Calculated properties

formula & symmetry & method & result \\
\hline
Fe2Al2Si3 & Cmcm & r²SCAN & calculated density 4.69 g/cm^3; energy above the convex hull of competing phases 142 meV atom⁻¹; atomization energy per atom 4.47 eV/atom; electronic DOS g(EF) 0.29 per eV per atom \\
Fe4BaSb12 & Im-3, #204 & r²SCAN & calculated density 7.64 g/cm^3; energy above the convex hull of competing phases 49 meV atom⁻¹; atomization energy per atom 3.13 eV/atom; electronic DOS g(EF) 0.33 per eV per atom \\
Co2TaZr & Pmmn, #59 & GGA-PBEsol & calculated density 10.99 g/cm^3; energy above the convex hull of competing phases 28 meV atom⁻¹; electronic DOS g(EF) 0.88 per eV per atom \\
Sr2C3 & Pnnm & r²SCAN & calculated density 4.06 g/cm^3; atomization energy per atom 5.45 eV/atom \\
MgCrO6P & C2/m, #12 & r²SCAN+U & calculated density 3.48 g/cm^3; energy above the convex hull of competing phases 155 meV atom⁻¹ \\
AlBe6Fe6 & R-3m, #166 & r²SCAN & calculated density 5.32 g/cm^3; energy above the convex hull of competing phases 89 meV atom⁻¹; atomization energy per atom 4.31 eV/atom; electronic DOS g(EF) 0.40 per eV per atom \\
PtPd2Co2Fe & Amm2, #38 & r²SCAN & calculated density 12.01 g/cm^3; energy above the convex hull of competing phases 83 meV atom⁻¹; atomization energy per atom 4.75 eV/atom; electronic DOS g(EF) 0.41 per eV per atom \\
GeSb2Se5 & P-1, #2 & r²SCAN+rVV10 & calculated density 4.92 g/cm^3; energy above the convex hull of competing phases 47 meV atom⁻¹; atomization energy per atom 3.14 eV/atom \\